{"formula": "NaTl2RhF6", "sg": "Fm-3m", "xc": "r2SCAN meta-GGA", "rms displacement along one axis at 298 K (Na) [Å]": 0.110, "rms displacement along one axis at 298 K (Tl) [Å]": 0.146, "rms displacement along one axis at 298 K (Rh) [Å]": 0.087, "rms displacement along one axis at 298 K (F) [Å]": 0.146}
{"formula": "As1 Li1 Mn1 O4", "sg": "Pnma, orthorhombic", "xc": "r²SCAN+U", "rms displacement along one axis at 298 K (Li) [Å]": 0.150, "rms displacement along one axis at 298 K (Mn) [Å]": 0.085, "rms displacement along one axis at 298 K (As) [Å]": 0.074, "rms displacement along one axis at 298 K (O) [Å]": 0.098}
{"formula": "SrAl2Si2", "sg": "P-3m1", "xc": "r2SCAN meta-GGA", "rms displacement along one axis at 298 K (Sr) [Å]": 0.092, "rms displacement along one axis at 298 K (Al) [Å]": 0.089, "rms displacement along one axis at 298 K (Si) [Å]": 0.084}
{"formula": "Gd11 O24 Y5", "sg": "C2, monoclinic", "xc": "r2SCAN meta-GGA", "rms displacement along one axis at 298 K (Gd) [Å]": 0.063, "rms displacement along one axis at 298 K (Y) [Å]": 0.066, "rms displacement along one axis at 298 K (O) [Å]": 0.077}